{"compound": "Zr2Fe2In", "space_group": "P4/mbm", "system": "Na substituting for Zr, 1 in 12", "method": "MS-PBEl", "remark": "doubtful: it includes the strain energy of another functional's geometry", "substitution energy [eV]": 2.81}
{"compound": "Y₈GeAs₃Te₄", "space_group": "R-3m, no. 166", "system": "S dopant on a Te site (site 1 of 2), 1 in 8", "method": "LDA", "remark": "doubtful: it includes the strain energy of another functional's geometry", "substitution energy [eV]": -0.99}
{"compound": "HfNi₂Si₂", "space_group": "I4/mmm, no. 139", "system": "Ag dopant on a Hf site, 1 in 5", "method": "rev-vdW-DF2", "remark": "doubtful: it includes the strain energy of another functional's geometry", "substitution energy [eV]": 3.50}
{"compound": "WGeSi", "space_group": "P4mm, no. 99", "system": "Al dopant on a Si site (next to 1 Ge, 4 Si and 5 W), 1 in 16", "method": "SOGGA11", "remark": "doubtful: it includes the strain energy of another functional's geometry", "substitution energy [eV]": -0.21}